DFT results

Task: estimate the PET-OMat-S (machine-learned potential) result for the (0001) facet of β-Ge₃N₄ (slab thickness = 7.8 Å).
Answer: specific surface energy 1.95 J/m²

Task: estimate the DFT (PBEsol) result for the (100) facet of tetragonal KCuMnS₂ (#119) (slab thickness = 7.8 Å).
Answer: CBM depth below vacuum 3.29 eV

Q: What does r2SCAN+rVV10 give for the (110) facet of tetragonal Ta₂W (#123) (slab thickness = 9.2 Å) (remark: doubtful: it includes the strain energy of another functional's geometry)?
A: The specific surface energy is 3.12 J/m².

Task: estimate the MS2 result for the (11-20) surface of NaAuTe (P63/mmc) (9.4 Å film).
Answer: CBM depth below vacuum 3.22 eV

Task: estimate the rSCAN result for Al substituting for Si in HfSiC2 (R3m) (1 in 7).
Answer: calculated max. energy gap near E_F 1.536 eV and calculated E_gap (HOMO-LUMO) 0.000 eV

Q: What does DFT (LDA) give for Zrᵢ[0] in trigonal ZrPCl (#156) (biaxially strained by +0.8% in the (0001) plane, supercell of 27 atoms, pure-element chemical potentials) (remark: doubtful: it includes the strain energy of another functional's geometry)?
A: The E_f is -0.89 eV.

Q: What does SevenNet-0 (machine-learned potential) give for orthorhombic SnSi₂Ge₃ (#44)?
A: The average volume per atom is 24.1 Å3/atom.

Q: What does PBE+U give for BaCeO2F2 (R3m)?
A: The average volume per atom is 17.1 Å3/atom.

Task: estimate the DFT (PBEsol) result for the (112̄0) facet of CuPt-type In₀.₅Ga₀.₅As (slab thickness = 6.2 Å).
Answer: specific surface energy 0.62 J/m²

Task: estimate the vdW-DF-cx result for hexagonal Na₆SbBi (#187) (remark: doubtful: it includes the strain energy of another functional's geometry).
Answer: ΔE_f -0.40 eV per atom

Task: estimate the MS2 result for cubic Na₂NiF₆ (#225).
Answer: ΔE_f -2.18 eV per atom

Task: estimate the DFT (PBE) result for V_Sn[0] (site 1 of 2) in trigonal Ba₂SrSn₃O₉ (#164) (periodic cell with 30 atoms).
Answer: mean radial shift ⟨Δr⟩ of the defect's first neighbours (negative if inward) 0.117 Å and maximum displacement of a host atom from its unrelaxed position 0.231 Å